Relaxed structures from a DFT study of Cd on Ga's site at the As core of the 30° Shockley partial in GaAs (F-43m)

They can include metastable forms and reference structures, such as a clean host or a free molecule. Learned potentials proposed many of the starting structures, and made any amorphous part.

The defect in the dipole's cell (As288CdGa287), relaxed in r2SCAN:
576
Lattice="21.4436 -19.6645 0.9696 20.3312 19.6645 -0.8532 0 0 16.0337" pbc="T T T"
As 12.492 9.413 -0.368
Ga 28.722 10.223 -0.28
As 17.187 6.125 -0.194
As 24.148 6.121 -0.154
Ga 19.506 6.934 -0.157
Ga 26.455 6.935 -0.204
As 19.484 9.391 -0.168
As 26.424 9.385 -0.207
Ga 14.827 10.217 -0.24
Ga 21.8 10.203 -0.159
As 14.854 12.679 -0.209
Ga 24.214 3.669 -0.101
As 21.802 12.659 -0.121
Ga 17.185 13.488 -0.135
Ga 24.111 13.474 -0.145
As 24.133 15.928 -0.066
As 17.251 15.945 -0.046
Ga 19.582 16.778 -0.018
Ga 15.19 0.384 0.068
Ga 26.862 -2.856 0.234
As 12.986 -0.524 0.202
Ga 13.012 -2.936 0.329
As 31.643 -3.583 0.392
Ga 10.731 -6.301 0.485
Ga 31.623 -6.065 0.491
As 10.765 -3.9 0.505
As 8.391 -7.011 0.604
Ga 6.096 -2.901 0.731
Ga 33.998 -2.808 0.859
As 6.096 -0.431 0.905
Ga 3.874 0.447 0.994
As 41.223 -0.423 1.105
Ga 38.934 0.411 1.165
As 4.216 2.887 1.207
As 34.164 -0.366 1.285
Ga 6.586 3.683 1.26
As 6.637 6.144 1.367
Ga 34.489 3.748 1.507
As 34.528 6.189 1.541
Ga 8.979 6.945 1.55
As 11.415 2.787 1.642
Ga 11.327 10.257 1.61
As 32.191 2.994 1.678
As 13.68 6.121 1.705
Ga 29.908 6.995 1.676
As 29.892 9.432 1.7
As 9.557 -0.642 1.839
Ga 13.727 3.657 1.77
As 27.621 6.133 1.792
Ga 16.007 6.937 1.794
As 15.996 9.398 1.777
As 22.958 9.386 1.841
Ga 18.32 10.209 1.833
Ga 25.268 10.198 1.806
As 25.26 12.649 1.84
As 18.425 2.852 1.896
As 25.381 2.856 1.907
Ga 20.736 3.667 1.912
Ga 27.678 3.678 1.85
As 20.675 6.121 1.856
Ga 22.987 6.933 1.85
As 18.336 12.667 1.872
Ga 20.656 13.484 1.893
As 23.222 -0.42 2.042
As 30.045 -0.407 1.953
Ga 25.521 0.403 2.005
As 20.706 15.941 1.981
Ga 23.021 16.773 1.965
As 16.3 -0.42 2.115
Ga 11.766 0.364 2.073
Ga 18.587 0.402 2.072
As 18.73 -16.79 2.211
Ga 21.042 -15.958 2.176
As 21.046 -3.687 2.186
Ga 16.414 -2.872 2.221
Ga 23.357 -2.871 2.188
As 21.11 -13.503 2.253
Ga 16.501 -12.671 2.314
Ga 23.431 -12.685 2.26
As 16.506 -10.223 2.338
As 23.453 -10.228 2.288
Ga 18.814 -9.407 2.292
Ga 25.778 -9.414 2.329
As 18.793 -6.955 2.273
As 25.77 -6.956 2.303
Ga 21.104 -6.139 2.256
As 14.135 -3.743 2.332
As 28.053 -3.676 2.281
Ga 30.373 -2.82 2.319
Ga 14.168 -6.182 2.369
Ga 28.094 -6.132 2.374
Ga 9.558 -3.026 2.442
Ga 32.17 0.655 2.38
As 30.445 -10.244 2.48
Ga 11.878 -9.445 2.475
As 11.866 -7.007 2.506
As 32.792 -6.93 2.531
Ga 7.232 -6.205 2.623
As 7.247 -3.765 2.681
Ga 35.133 -6.149 2.753
As 35.19 -3.69 2.843
Ga 7.478 0.402 2.779
Ga 37.544 -2.89 2.936
As 2.81 -0.426 2.998
Ga 0.534 0.422 3.05
As 37.789 -0.436 3.152
Ga 35.506 0.367 3.251
As 7.789 2.823 3.258
As 35.616 2.855 3.464
Ga 10.172 3.576 3.574
As 10.16 6.068 3.577
Ga 33.381 6.987 3.567
As 12.491 9.404 3.64
Ga 31.084 3.847 3.692
As 31.051 6.26 3.684
Ga 12.488 6.925 3.684
Ga 28.737 10.223 3.724
As 14.919 2.845 3.825
As 28.841 2.861 3.842
As 17.184 6.12 3.816
Ga 26.463 6.947 3.801
As 19.486 9.391 3.839
As 26.431 9.398 3.8
Ga 14.822 10.216 3.769
Ga 21.803 10.207 3.849
As 14.844 12.682 3.802
As 21.915 2.853 3.926
Ga 17.244 3.662 3.881
Ga 24.217 3.67 3.905
As 24.157 6.124 3.852
Ga 19.504 6.934 3.852
As 21.814 12.665 3.885
Ga 17.175 13.486 3.879
Ga 24.129 13.485 3.861
As 24.179 15.945 3.937
Ga 22.07 0.402 4.04
Ga 28.915 0.381 3.977
As 17.232 15.944 3.975
Ga 19.559 16.773 3.998
As 19.782 -0.421 4.062
As 26.63 -0.42 4.053
Ga 15.055 0.398 4.077
As 22.181 -16.782 4.177
Ga 17.578 -15.966 4.231
Ga 24.512 -15.951 4.185
As 17.588 -3.696 4.219
As 24.534 -3.691 4.215
Ga 19.886 -2.873 4.185
Ga 26.85 -2.863 4.249
As 12.731 -0.447 4.197
As 17.643 -13.508 4.302
As 24.584 -13.496 4.27
Ga 19.953 -12.685 4.265
Ga 26.919 -12.685 4.329
As 19.97 -10.229 4.293
As 26.952 -10.221 4.348
Ga 22.286 -9.412 4.288
As 22.27 -6.957 4.268
Ga 17.638 -6.147 4.282
Ga 24.59 -6.145 4.291
Ga 12.947 -2.894 4.305
As 13.053 -10.245 4.446
Ga 15.357 -9.426 4.36
As 15.34 -6.983 4.353
As 29.297 -6.926 4.405
As 31.659 -3.58 4.397
Ga 29.284 -9.399 4.456
Ga 10.678 -6.151 4.501
Ga 31.629 -6.064 4.497
As 10.645 -3.679 4.525
As 8.386 -6.996 4.611
Ga 6.17 -2.905 4.731
As 6.397 -0.44 4.843
Ga 34.038 -2.845 4.853
Ga 32.254 0.649 4.865
Ga 4.08 0.417 4.953
As 41.144 -0.426 5.142
Ga 38.859 0.415 5.212
As 4.247 2.875 5.204
As 34.379 -0.432 5.281
Ga 6.6 3.677 5.258
As 6.646 6.14 5.362
Ga 34.51 3.752 5.487
Ga 8.99 6.928 5.544
As 32.228 2.974 5.642
As 34.537 6.191 5.551
Ga 11.326 10.256 5.616
As 11.38 2.783 5.69
As 13.673 6.11 5.721
Ga 29.904 7.005 5.714
As 29.892 9.441 5.72
Ga 13.72 3.641 5.797
Ga 27.671 3.684 5.828
As 27.617 6.139 5.8
Ga 16.004 6.93 5.804
As 15.995 9.392 5.783
As 22.959 9.387 5.849
Ga 18.321 10.205 5.84
Ga 25.269 10.198 5.815
As 30.242 -0.35 5.948
As 18.437 2.855 5.904
As 25.375 2.857 5.917
Ga 20.747 3.668 5.92
As 20.679 6.122 5.862
Ga 22.991 6.934 5.855
As 25.258 12.647 5.853
As 18.341 12.664 5.876
Ga 20.661 13.485 5.897
As 16.312 -0.425 6.048
Ga 18.6 0.404 6.032
Ga 25.49 0.403 6.045
As 20.717 15.942 5.978
Ga 23.034 16.78 5.958
As 23.205 -0.423 6.07
As 18.714 -16.787 6.225
Ga 21.03 -15.955 6.189
As 21.049 -3.69 6.203
Ga 16.417 -2.878 6.208
Ga 23.357 -2.874 6.202
Ga 11.628 0.378 6.249
As 21.103 -13.5 6.264
Ga 16.509 -12.675 6.323
Ga 23.423 -12.676 6.272
As 23.452 -10.22 6.297
Ga 18.818 -9.409 6.305
Ga 25.779 -9.405 6.34
As 18.796 -6.958 6.289
As 25.777 -6.945 6.311
Ga 21.106 -6.143 6.269
As 14.127 -3.72 6.288
As 28.075 -3.653 6.285
Ga 30.401 -2.782 6.317
As 16.513 -10.23 6.354
Ga 14.169 -6.17 6.351
Ga 28.103 -6.113 6.379
As 30.449 -10.257 6.48
Ga 11.881 -9.447 6.451
As 11.871 -7.009 6.451
As 32.788 -6.931 6.541
Ga 7.231 -6.212 6.641
Ga 9.529 -3.01 6.642
As 7.227 -3.773 6.726
Ga 35.128 -6.149 6.773
As 35.174 -3.689 6.879
As 2.868 -0.417 6.93
Ga 37.523 -2.879 6.958
Ga 0.58 0.421 7.002
Ga 7.352 0.434 6.962
As 37.702 -0.419 7.21
As 9.52 -0.614 7.257
Ga 35.407 0.443 7.342
As 7.76 2.856 7.287
As 35.599 2.9 7.486
Ga 10.158 3.602 7.617
As 10.152 6.087 7.59
Ga 33.373 6.994 7.574
As 12.493 9.409 7.647
Ga 31.086 3.729 7.678
As 31.071 6.18 7.682
Ga 12.486 6.933 7.696
Ga 28.725 10.227 7.736
As 14.947 2.85 7.836
As 28.814 2.886 7.841
As 17.193 6.131 7.824
Ga 26.457 6.938 7.812
As 19.488 9.395 7.849
As 26.428 9.39 7.81
Ga 14.827 10.214 7.776
As 14.854 12.677 7.807
Ga 29.001 0.442 7.913
As 21.914 2.852 7.939
Ga 17.259 3.677 7.888
Ga 24.217 3.671 7.916
As 24.151 6.124 7.862
Ga 19.512 6.94 7.859
Ga 21.804 10.207 7.857
As 21.807 12.663 7.895
Ga 17.185 13.487 7.882
Ga 24.118 13.479 7.871
As 24.142 15.934 7.948
As 26.702 -0.407 8.033
As 17.251 15.944 7.971
Ga 19.582 16.777 7.999
As 12.978 -0.461 8.113
As 19.742 -0.418 8.068
Ga 15.223 0.409 8.054
Ga 22.036 0.399 8.054
As 22.192 -16.783 8.175
Ga 24.522 -15.954 8.182
As 17.571 -3.691 8.225
As 24.545 -3.683 8.224
Ga 19.873 -2.87 8.191
Ga 17.578 -15.961 8.25
As 17.642 -13.505 8.317
As 24.588 -13.498 8.268
Ga 19.953 -12.683 8.278
Ga 26.924 -12.692 8.33
As 19.974 -10.227 8.305
Ga 22.289 -9.409 8.301
As 22.277 -6.954 8.28
Ga 17.626 -6.144 8.29
Ga 24.596 -6.139 8.3
Ga 12.998 -2.92 8.305
Ga 26.863 -2.855 8.252
As 26.952 -10.226 8.352
Ga 15.344 -9.422 8.363
As 15.323 -6.974 8.351
As 29.293 -6.926 8.409
As 31.642 -3.582 8.408
As 13.032 -10.222 8.457
Ga 29.282 -9.398 8.452
Ga 10.736 -6.3 8.499
Ga 31.623 -6.063 8.505
As 10.763 -3.891 8.513
As 8.396 -7.005 8.621
Ga 6.107 -2.897 8.749
Ga 33.997 -2.807 8.876
As 6.15 -0.423 8.899
Ga 3.911 0.444 8.996
As 41.223 -0.424 9.124
Ga 38.934 0.411 9.184
As 4.222 2.889 9.22
As 34.161 -0.366 9.302
Ga 6.587 3.69 9.285
As 6.638 6.151 9.378
Ga 34.489 3.748 9.526
Ga 8.978 6.962 9.547
As 34.529 6.189 9.56
Ga 11.328 10.263 9.623
As 11.425 2.812 9.679
As 32.19 2.994 9.695
As 13.688 6.133 9.725
Ga 29.909 6.998 9.693
As 29.893 9.436 9.716
As 9.603 -0.612 9.784
Ga 13.741 3.672 9.8
As 27.622 6.136 9.808
Ga 16.014 6.945 9.814
As 16 9.404 9.794
Ga 25.272 10.205 9.823
As 18.434 2.857 9.918
As 25.381 2.857 9.925
Ga 20.743 3.671 9.931
Ga 27.679 3.68 9.867
As 20.68 6.125 9.872
Ga 22.991 6.937 9.867
As 22.962 9.391 9.858
Ga 18.324 10.213 9.85
As 18.34 12.671 9.889
As 25.266 12.656 9.856
Ga 20.659 13.488 9.909
As 30.044 -0.407 9.971
Ga 25.52 0.404 10.025
As 20.712 15.944 9.996
Ga 23.029 16.776 9.981
As 16.313 -0.418 10.101
As 23.221 -0.419 10.062
Ga 11.808 0.389 10.051
Ga 18.596 0.406 10.068
As 18.731 -16.79 10.229
Ga 21.043 -15.957 10.194
As 21.047 -3.685 10.206
Ga 16.414 -2.872 10.227
Ga 23.358 -2.87 10.206
As 21.11 -13.503 10.272
Ga 16.501 -12.671 10.334
Ga 23.431 -12.684 10.279
As 23.454 -10.227 10.306
Ga 18.815 -9.406 10.31
Ga 25.779 -9.413 10.347
As 18.794 -6.954 10.293
As 25.77 -6.956 10.321
Ga 21.105 -6.138 10.274
As 14.13 -3.729 10.314
As 28.053 -3.675 10.299
Ga 30.373 -2.82 10.336
As 16.507 -10.223 10.358
Ga 14.167 -6.172 10.364
Ga 28.094 -6.131 10.39
Ga 32.169 0.655 10.399
As 30.445 -10.233 10.482
Ga 11.877 -9.434 10.493
As 11.864 -6.992 10.528
As 32.793 -6.926 10.545
Ga 9.57 -2.996 10.451
Ga 7.239 -6.195 10.64
As 7.26 -3.751 10.697
Ga 35.135 -6.147 10.768
Ga 7.517 0.425 10.781
As 35.19 -3.689 10.859
Ga 37.545 -2.89 10.952
As 2.835 -0.423 11.003
Ga 0.552 0.421 11.059
As 37.788 -0.436 11.169
Ga 35.505 0.367 11.268
As 7.805 2.846 11.272
As 35.617 2.856 11.481
Ga 10.177 3.657 11.592
As 10.154 6.128 11.57
Ga 33.38 6.992 11.583
Ga 31.084 3.848 11.709
As 31.051 6.262 11.701
Ga 12.493 6.947 11.701
As 12.496 9.421 11.654
Ga 28.74 10.23 11.741
As 14.924 2.852 11.847
As 17.189 6.128 11.834
Ga 26.464 6.95 11.818
As 26.434 9.402 11.817
Ga 14.827 10.227 11.785
As 14.848 12.69 11.818
As 21.915 2.854 11.946
As 28.841 2.862 11.859
Ga 17.242 3.67 11.9
Ga 24.217 3.671 11.923
As 24.158 6.126 11.869
Ga 19.508 6.938 11.868
As 19.489 9.396 11.856
Ga 21.806 10.21 11.865
As 21.817 12.669 11.902
Ga 17.179 13.491 11.895
Ga 24.131 13.489 11.878
Ga 28.914 0.381 11.996
As 17.235 15.947 11.991
As 24.184 15.948 11.953
Ga 19.563 16.775 12.013
As 12.805 -0.45 12.105
As 19.766 -0.417 12.078
As 26.629 -0.42 12.072
Ga 15.076 0.395 12.059
Ga 22.059 0.401 12.057
As 22.186 -16.782 12.192
Ga 17.578 -15.964 12.249
Ga 24.517 -15.952 12.202
As 17.578 -3.69 12.234
As 24.533 -3.691 12.234
Ga 19.878 -2.869 12.199
As 17.643 -13.507 12.321
As 24.589 -13.497 12.286
Ga 19.953 -12.684 12.283
Ga 26.923 -12.685 12.347
As 19.97 -10.227 12.312
Ga 22.286 -9.411 12.307
As 22.269 -6.956 12.287
Ga 17.633 -6.141 12.297
Ga 24.589 -6.144 12.31
Ga 12.958 -2.871 12.291
Ga 26.85 -2.864 12.268
As 26.954 -10.222 12.365
Ga 15.353 -9.412 12.373
As 15.331 -6.967 12.362
As 29.299 -6.926 12.42
As 31.66 -3.58 12.414
As 13.052 -10.239 12.463
Ga 29.286 -9.399 12.469
Ga 10.675 -6.111 12.52
Ga 31.63 -6.063 12.513
As 8.39 -6.987 12.629
As 10.641 -3.63 12.555
Ga 6.176 -2.899 12.75
Ga 34.039 -2.844 12.87
As 6.423 -0.436 12.853
Ga 32.254 0.65 12.882
Ga 4.1 0.417 12.965
As 41.152 -0.424 13.151
Ga 38.865 0.415 13.225
As 4.252 2.875 13.219
As 34.378 -0.431 13.297
Ga 6.605 3.672 13.282
As 6.652 6.138 13.379
Ga 34.51 3.753 13.503
As 11.353 2.916 13.642
As 34.537 6.193 13.567
Ga 8.991 6.94 13.562
Ga 11.328 10.261 13.634
As 32.228 2.975 13.658
As 13.687 6.141 13.734
Ga 29.903 7.007 13.731
As 29.891 9.443 13.736
Ga 13.689 3.677 13.795
Ga 27.67 3.684 13.845
As 27.617 6.14 13.817
Ga 16.011 6.95 13.821
As 16.001 9.408 13.8
Ga 25.264 10.192 13.833
As 18.43 2.853 13.923
As 25.374 2.856 13.934
Ga 20.739 3.666 13.938
As 20.676 6.12 13.88
Ga 22.988 6.931 13.872
As 22.955 9.383 13.866
Ga 18.326 10.213 13.857
As 25.25 12.639 13.871
As 18.344 12.67 13.893
Ga 20.663 13.488 13.913
As 30.243 -0.35 13.965
As 20.719 15.945 13.994
Ga 23.036 16.782 13.975
As 16.289 -0.419 14.072
As 23.195 -0.423 14.088
Ga 18.578 0.401 14.055
Ga 25.483 0.402 14.062
As 18.717 -16.787 14.241
Ga 21.033 -15.955 14.205
As 21.041 -3.687 14.219
Ga 16.402 -2.87 14.225
Ga 23.352 -2.873 14.218
Cd 11.586 0.4 14.24
As 21.106 -13.5 14.28
Ga 16.507 -12.668 14.339
Ga 23.427 -12.677 14.288
As 23.455 -10.22 14.314
Ga 18.816 -9.404 14.321
As 18.79 -6.953 14.306
As 25.778 -6.947 14.328
Ga 21.101 -6.139 14.285
As 14.111 -3.704 14.303
As 28.076 -3.656 14.303
Ga 30.402 -2.783 14.334
As 16.508 -10.22 14.369
Ga 25.782 -9.406 14.357
Ga 14.163 -6.151 14.365
Ga 28.106 -6.117 14.397
As 30.449 -10.248 14.498
Ga 11.877 -9.436 14.465
As 11.866 -6.997 14.464
As 32.79 -6.927 14.558
Ga 7.22 -6.222 14.658
As 7.213 -3.791 14.744
Ga 9.499 -2.99 14.699
Ga 35.129 -6.146 14.79
As 35.175 -3.686 14.895
As 2.872 -0.415 14.942
Ga 37.525 -2.878 14.974
Ga 0.583 0.421 15.014
Ga 7.318 0.404 15.017
As 37.705 -0.418 15.224
As 7.753 2.838 15.304
As 9.442 -0.638 15.389
Ga 35.41 0.443 15.357
As 35.6 2.901 15.501
Ga 10.147 3.624 15.597
As 10.143 6.105 15.618
Ga 33.373 6.995 15.589
Ga 31.086 3.729 15.695
As 31.071 6.181 15.698
Ga 12.483 6.936 15.71
As 14.919 2.833 15.837
Ga 29.001 0.441 15.929
As 28.814 2.886 15.857
Ga 17.231 3.666 15.9
As 26.701 -0.408 16.047
As 21.909 2.85 15.956
As 19.725 -0.417 16.093
Ga 22.024 0.396 16.074
As 22.193 -16.783 16.191
Ga 24.524 -15.956 16.198
As 17.56 -3.686 16.243
As 24.543 -3.684 16.239
Ga 19.864 -2.868 16.209
Ga 17.579 -15.959 16.265
As 17.642 -13.503 16.331
As 24.592 -13.499 16.284
Ga 19.953 -12.682 16.293
Ga 26.929 -12.695 16.347
As 19.973 -10.227 16.319
Ga 22.289 -9.409 16.316
As 22.275 -6.954 16.294
Ga 17.62 -6.139 16.308
Ga 24.595 -6.139 16.316
As 26.954 -10.229 16.371
Ga 15.341 -9.412 16.38
As 15.314 -6.963 16.371
As 29.295 -6.93 16.43
As 13.03 -10.221 16.469
Ga 29.285 -9.404 16.477
